| Formula | Symmetry | System | Method | Remark | Result |
|---|---|---|---|---|---|
| InGaZnO4 (amorphous, surface OH: 6.9 nm⁻²) | - | band of the O-H stretch of OH bonded to Ga (one mode per cell) at the reacting site before the step O-H* + O-AlMe2* → (O)2AlMe* + CH4 (earlier: AlMe3 monomer binds at O-H and loses Me as CH4), slab model with a cell area of 1.2 nm² | r2SCAN+rVV10 | such values missed their lab check in r2SCAN+rVV10; one small patch, and a learned potential made the glass; noisy force constants | harm. freq. 3801 cm-1; ν_anh (Morse estimate) 3615 cm-1; harmonic wavenumber ν̃ of the deuterated analogue (D instead of H) 2768 cm-1 |
| C | Fd-3m, no. 227 | Mg_C–Be_C, charge +1, spin 1/2, about Cs symmetry, nucleus: C with 4 C at 1.53 to 1.54 Å, 2.38 Å from the atom with the most spin, mean of 2 alike | HSE | - | A_iso(¹³C) 22.5 MHz; dipolar part of the ¹³C hyperfine interaction, (A∥ − A_iso)/2 5.16 MHz; atomic spin population (Voronoi partitioning) 0.037 electrons; s-orbital spin population in the atom's PAW sphere 0.004 electrons; site-projected net spin of p character (PAW sphere) 0.025 electrons |
| ZrO2, tetragonal, S.G. P42/nmc, cation sites 6.25% Mg and 6.25% Mo | - | relaxed lattice parameters and positions (zero stress), one Zr28Mg2Mo2O64 SQS, no configurational averaging | r²SCAN | the same calculation in r2SCAN+rVV10 missed its lab check | relative energy (polar Pca2_1 phase = 0) -1.1 meV per formula unit |
| wurtzite AlN | P63mc, no. 186 | Li_Al–Hf_Al, charge 0, spin 1/2, about C1 symmetry, nucleus: Al with 4 N at 1.87 to 1.89 Å, 1.89 Å from the atom with the most spin, the higher in isotropic coupling's size of 2 such | DD-PBE0 on HSE06 geometries | - | ²⁷Al quadrupolar coupling constant 3.94 MHz; atomic spin population (Voronoi partitioning) -0.002 electrons |
| isolated Ti adatom on Re(0001) at an A step (square microfacet) | - | - | GGA-PBEsol | the same calculation in r2SCAN+rVV10 missed its lab check on barriers | migration barrier on the upper terrace, by hopping 0.130 eV; edge-diffusion activation barrier at the lower step edge (hop mechanism) 0.367 eV; energy barrier for an adatom at the upper step edge to hop down to the lower terrace 0.707 eV; ES barrier for descent by hopping, E_saddle(step) − E_saddle(terrace) 0.741 eV; downhill exchange barrier at the step, from the upper edge 0.872 eV; ES barrier for descent by exchange, E_saddle(step) − E_saddle(terrace) 0.906 eV |
| unsupported 6-cation-layer Hf0.5Zr0.5O2 (110) slab cleaved from the tetragonal P42/nmc phase | - | indexed with a = 3.6 Å, b = 3.6 Å, c = 5.2 Å, Hf and Zr on alternating planes, each surface with 2 added O in peroxide form per 26 Å² | one-shot HSE06 on r2SCAN+rVV10 orbitals and geometries | this method missed its lab check; it may have no barrier to the lower form; only metastable; the k-mesh can miss a band edge | average bulk-referenced IP of the two surfaces 9.18 eV |
| amorphous In-Zn mixed oxide with a molar In-to-Zn ratio of 2:1 | - | O atom (bonded to 3 In; 2.82 Å from the defect) at two interstitial H from a split H2 (charge 0; as one H on metal and a hydroxyl; the metals nearest to either H are Zn at 1.7 Å, In at 2.1 Å, In at 2.6 Å, In at 2.8 Å and In at 2.9 Å) | HSE06 on r2SCAN geometries | such values missed their lab check; a learned potential made the glass | nuclear quadrupole coupling constant C_Q of ¹⁷O 5.37 MHz |
| Hf | P63/mmc, no. 194 | Cl at a vacancy trap site, equilibrium vacancies, 1 bar Cl2, compound formation excluded | RPBE on rescaled r2SCAN geometries | not checked against measurements | log10 of the chlorine solubility (atoms per host atom) at 100 °C -18.3; log10 of the chlorine solubility (atoms per host atom) at 400 °C -11.8; log10 of the chlorine solubility (atoms per host atom) at 800 °C -8.7 |
| Si(111):Cl with one Cl per top Si | - | etch step F2(g) → F (on its neighbour Si) + F (on the site's own Si), with the surface's Si-Si and Si-Si (the named bond) parted, and Si-Cl formed (the first reaction of F2 near the Si-Si back bond of (*Si)2SiCl2; once the site has reacted with 1 Cl2), in-plane supercell area: 1.15 nm2 | r2SCAN+rVV10 | a structure isn't fully relaxed; an adsorbed atom starts beneath the surface; includes the strain of a crowded layer | F-F distance at the transition state, a bond that the reaction breaks 1.48 Å; lower bound on ν‡, the imaginary frequency at the saddle point 165 cm-1 |
| reaction Hf(CH3)2Cp2* → Hf(CH3)Cp2* + CH3* on Hf/N-terminated HfN(100) | - | - | r2SCAN+rVV10//rev-vdW-DF2 | this method puts whole depositions too far uphill; an adsorbed state has a lower form, perhaps behind a barrier | ΔE_rxn (species adsorbed separately) -1.09 eV |
| conversion of the ring species cyclo[C(CH2O)CHCHCHCH]* to cyclo[C(CH2)CHCHCHCH]* with release of O* onto Rh(100) | - | - | RPBE//rev-vdW-DF2 | - | forward barrier Ea,fwd, referenced to the adsorbed reactant 0.92 eV |
| In replacing Hf near the interface of an amorphous HfO2 layer on amorphous InGa3Zn2O8 | - | z = 1.4 Å into a-HfO2 (z = 0 at interface 2), bonding neighbors: 6 O | HISS | one site in one model; a metastable level in HSE06; involves a charge at which the stack's own anions bond to each other; not converged with the cell's size; the same calculation in HSE06 missed its lab check | Et − Ev (+1/0), a-InGa3Zn2O8 2.04 eV |